Q: What does r²SCAN give for the (10-10) surface of SrAu3 (R-3m) (12.1 Å film)?
A: The electron work function is 3.75 eV.

Q: What does r²SCAN give for TaCr3S8 (R-3m)?
A: The a-axis lattice constant is 6.918 angstrom and the cell length c is 16.44 angstrom.

Q: What does PET-OMat-S (machine-learned potential) give for Sn2Ir (No. 225)?
A: The formation enthalpy is -0.29 eV per atom.

Task: estimate the r²SCAN+D3(BJ) result for neutral Sb_{Bi} (site 1 of 3) in Bi3SbSe3Te3 (No. 8) (30-atom supercell, referenced to the pure elements).
Answer: E_form 0.35 eV

Q: What does PET-MAD-S 1.6 (machine-learned potential) give for B3NPAs (010) (No. 8) (thickness t = 4.4 Å)?
A: The surface energy per unit area is 0.81 J/m².

Q: What does HSE06 give for NbZr5C5 (100) (No. 12) (thickness t = 4.9 Å)?
A: The calculated Eg is 0.00 eV.

Q: What does HSE06 give for neutral Li_{i} in CuY3SiSe7 (No. 173) (calculated in a cell of 24 atoms)?
A: The calculated widest band gap in the vicinity of the Fermi level is 2.263 eV and the calculated occupied-unoccupied gap is 0.000 eV.

Q: What does LDA give for Zr8C2SO (No. 12)?
A: The electronic DOS in a window of about ±0.4 eV centered on the Fermi energy is 0.776 states/eV per atom.

Q: What does r²SCAN+SOC give for neutral N_{i} in Al6Ga2Ag3 (No. 166) (44-atom supercell, referenced to the pure elements) (remark: doubtful: it includes the strain energy of another functional's geometry)?
A: The E_form is -1.46 eV.

Q: What does r²SCAN give for SnAg3Se3 (No. 148)?
A: The electronic DOS in a window of about ±0.4 eV centered on the Fermi energy is 0.290 states/eV per atom.

Q: What does PBEsol give for Se_{Te} in ZnCu2SiS2Te2 (No. 5) (1/8 substitution)?
A: The substitution energy E_sub is -0.50 eV.

Q: What does rev-vdW-DF2 give for RuMoV (No. 129)?
A: The electronic DOS in a window of about ±0.2 eV centered on the Fermi energy is 0.749 states/eV per atom.

Q: What does HISS give for Al3NiSc3Si2 (10-10) (No. 189) (thickness t = 17.0 Å)?
A: The calculated Eg is 0.00 eV.

Task: estimate the HSE06 result for Ni substituting for Pt (3-fold site) in Pt2Pd4GeSi2 (P1) (1 in 6) (remark: doubtful: it includes the strain energy of another functional's geometry).
Answer: substitution energy E_sub 0.70 eV

Task: estimate the PET-OMat-S (machine-learned potential) result for Ca_{Ti} in TiSi2 (No. 153) (1/9 substitution).
Answer: substitution energy E_sub 3.00 eV

Task: estimate the HSE06 result for CdZn2STe2 (Imm2).
Answer: volume per atom 27.7 Å³/atom

Q: What does r²SCAN+SOC give for RhIr3Si4 (No. 6)?
A: The electronic DOS in a window of about ±0.4 eV centered on the Fermi energy is 0.351 states/eV per atom.

Task: estimate the TM result for neutral V_{O} (3-fold site) in KH3O2 (No. 14) (24-atom supercell, referenced to the pure elements) (remark: doubtful: it includes the strain energy of another functional's geometry).
Answer: E_form 3.72 eV

Task: estimate the r²SCAN+D3(BJ) result for Se_{I} (site 3 of 6) in MgI2 (No. 156) (1/24 substitution).
Answer: total spin magnetic moment of the cell 1 μB and maximum spin magnetic moment on a single atom 0.549 μB

Task: estimate the HSE06 result for MgCaS2 (001) (No. 63) (thickness t = 8.2 Å).
Answer: calculated Eg 4.10 eV

Q: What does MS-B86bl give for InPd2Y2 (100) (No. 127) (thickness t = 7.7 Å)?
A: The electron work function is 2.96 eV.

Task: estimate the r²SCAN result for MoW3Ta (No. 42).
Answer: calculated Eg 0.00 eV

Q: What does r²SCAN give for CuBSe2 (No. 12)?
A: The electronic DOS in a window of about ±0.4 eV centered on the Fermi energy is 0.199 states/eV per atom.

Task: estimate the r²SCAN result for neutral V_{C} (next to 6 Hf) in ZrHf5C3N3 (No. 38) (calculated in a cell of 24 atoms).
Answer: electronic DOS in a window of about ±0.4 eV centered on the Fermi energy 0.253 states/eV per atom